When the (001) surface of MgB4 (Pnma) (7.4 Å film) is calculated with DFT-LDA, the electron affinity is 3.95 eV.

We ran HSEsol on a (11-20) slab of KAgF$_6$ (R-3m, rhombohedral) (7.7 Å film) and found that its electron affinity is 7.77 eV.

We ran r2SCAN+rVV10 on the (110) surface of HfNiGe (F-43m) (8.2 Å film) and found that its electron affinity is 4.06 eV.

We ran r²SCAN on a (001) slab of PbF$_3$ (Fm-3m, cubic) (13.5 Å film) and found that its electron affinity is 6.22 eV.